{"formula": "Gd,Sc-codoped t-Hf₀.₅Zr₀.₅O₂ (P42/nmc) with 3.12% Gd and 3.12% Sc on the cation sublattice and 1.56% of O sites vacant for charge compensation", "case": "fully relaxed, single Hf₁₅Zr₁₅GdScO₆₃ SQS", "xc": "HSE", "remark": "not checked against measurements; the tetragonal cell is distorted, and is tetragonal only on average", "direction-averaged optical permittivity": 4.49}